Calculated properties

* RbTi4O8 in Cm, monoclinic: r2SCAN+U E_f -3.17 eV atom⁻¹
* Fe3GaAl in R-3m, rhombohedral: r²SCAN Fe 3d orbital occupancy per atom 6.8, band center ε_3d − EF of occupied Fe states -2.43 eV, Ga 4s orbital occupancy per atom 1.2, band center ε_4s − EF of occupied Ga states -6.39 eV, Ga 4p orbital occupancy per atom 2.3, band center ε_4p − EF of occupied Ga states -3.39 eV
* TiNb5Ir2 in P-4m2, tetragonal: r²SCAN NN Ti–Nb separation 2.55 angstrom, shortest Nb–Nb bond length 2.56 angstrom, NN Nb–Ir separation 2.84 angstrom
* InSb3(PO4)6 in Pc, monoclinic: r²SCAN electron band mass 0.75 m_e
* Rb4CuHg3F12 in I4/mmm, tetragonal: r2SCAN shifted to the HSE06 gap threshold energy for direct absorption of 1 per micrometer 2.99 eV, calculated blueshift of the absorption onset from the bandgap 0.23 eV, threshold energy for direct absorption of 10 per micrometer 5.17 eV, direct contribution to the absorption coefficient at 589 nm 0.00 per μm, ideal solar cell efficiency η (thickness L = 0.5 μm, direct absorption) 4.2 %
* Na2Pd(SeO4)2 in P-1, triclinic: r²SCAN electron DOS effective mass 8.4 m_e, Nc at 300 K 6.1e+20 cm^-3, energy difference between the first and second conduction bands 1.80 eV, effective hole mass 16 m_e, hole density-of-states effective mass 15 m_e, effective DOS Nv (T = 300 K) 1.5e+21 cm^-3
* Y4GePTe2 in P2/m, monoclinic: r2SCAN+rVV10 DOS(EF) (with SOC) 0.27 per eV per atom
* Ca2GaAlO5 in Ima2, orthorhombic: r²SCAN electric field gradient Vzz at Ca 2.06 ×10²¹ V/m², EFG asymmetry (Ca) 0.48, Ca quadrupolar coupling constant CQ (absolute value) 2.03 MHz, highest nuclear quadrupole resonance frequency of calcium 0.424 MHz, electric field gradient Vzz at Ga -8.75 ×10²¹ V/m², EFG asymmetry (Ga) 0.22
* ZrNi6In in P4/mmm, tetragonal: r²SCAN unscreened Drude ħω_p 3.00 eV, smallest eigenvalue of the unscreened plasma frequency tensor 2.77 eV, ħω of the lowest plasmon 14.53 eV, −ε′/ε″ (633 nm) 0.52, absorptance averaged over the solar spectrum in the opaque limit 37 %, daylight transmittance of a 10 nm film 20 %
* Ca4SbS2 in Cmcm, orthorhombic: r2SCAN+rVV10 avg. Bader charge (Ca) 1.40 e, avg. Bader charge (Sb) -2.08 e, avg. Bader charge (S) -1.58 e
* Fe4Al3Ge in P4/mmm: r²SCAN Ge 4p orbital occupancy per atom 2.9, band center ε_4p − EF of occupied Ge states -4.98 eV
* ScTi4Rh5 in P4/mmm, tetragonal: r²SCAN D(EF) 1.04 per eV per atom